{"compound": "RuCl2(CO)3 on the (0001) surface of ruthenium precovered with 3.9 chlorine atoms per nm²", "system": "A = 1.02 nm²", "method": "rev-vdW-DF2", "remark": "the layer rearranges into a higher form than its reference, and a lower one may exist", "net Bader charge of the adsorbate [e]": -0.82, "ΔWF on adsorption [eV]": 0.39, "highest adsorbate normal-mode frequency (harmonic approximation) [cm⁻¹]": 2032}